Q: What does DFT (r2SCAN) give for gallium incorporated on the boron sublattice (GaB) in YB (R-3m, No. 166) (site fraction 1/14)?
A: The ΔE_sub is 0.6 eV.

Task: estimate the MACE-MPA-0 (machine-learned potential) result for iodine incorporated on the selenium sublattice (ISe) in AgCu8Se6 (R-3, No. 148) (site fraction 1/12) (remark: doubtful: the cells may differ in a second way, such as a distortion that only some of them made, so their differences needn't come from the stated change).
Answer: ΔE_sub -0.1 eV

Task: estimate the PET-OMAD-S+D3(BJ) (machine-learned potential) result for arsenic incorporated on the selenium sublattice (AsSe) (site 3 of 8) in Zr2SnPtSe8 (P3m1, No. 156) (site fraction 1/32).
Answer: ΔE_sub 1.7 eV

Task: estimate the MACE-MPA-0 (machine-learned potential) result for Rb substituting for Ba in BaSrBiSbO6 (R3) (1 in 4).
Answer: ΔE_sub 3.0 eV

Task: estimate the PET-OMAD-S (machine-learned potential) result for antimony incorporated on the iridium sublattice (SbIr) in A15 Nb3Ir (site fraction 1/8).
Answer: ΔE_sub 0.8 eV

Q: What does vdW-DF3-opt2 give for bromine incorporated on the sulfur sublattice (BrS) (site 3 of 4) in Hf3NbS8 (P-3m1, No. 164) (site fraction 1/24) (remark: doubtful: it includes the strain energy of another functional's geometry)?
A: The ΔE_sub is 0.2 eV.

Q: What does PET-OMat-S (machine-learned potential) give for cadmium incorporated on the silver sublattice (CdAg) in Ag2ZnIn (I4/mmm, No. 139) (site fraction 1/16)?
A: The ΔE_sub is 0.2 eV.

Task: estimate the rVV10 result for yttrium incorporated on the antimony sublattice (YSb) in SnSb2Te4 (R-3m, No. 166) (site fraction 1/8).
Answer: ΔE_sub -3.0 eV

Q: What does r²SCAN+SOC give for strontium incorporated on the barium sublattice (SrBa) in BaCuSi2P3 (P2_1/m, No. 11) (site fraction 1/6) (remark: doubtful: it includes the strain energy of another functional's geometry)?
A: The ΔE_sub is 0.4 eV.

Q: What does hybrid DFT (HSE06) give for vanadium incorporated on the tantalum sublattice in TaIrSi (Pnma, No. 62) (site fraction 1/8)?
A: The ΔE_sub is 0.7 eV.

Q: What does DFT (r2SCAN) give for aluminum incorporated on the sulfur sublattice (AlS) in hexagonal GaS (site fraction 1/16) (remark: doubtful: it includes the strain energy of another functional's geometry)?
A: The ΔE_sub is 4.3 eV.

Q: What does r²SCAN+SOC give for indium incorporated on the silver sublattice (InAg) (next to 7 Ag and 6 Cu) in Ag5Cu3 (Pmm2, No. 25) (site fraction 1/20) (remark: doubtful: it includes the strain energy of another functional's geometry)?
A: The ΔE_sub is -0.3 eV.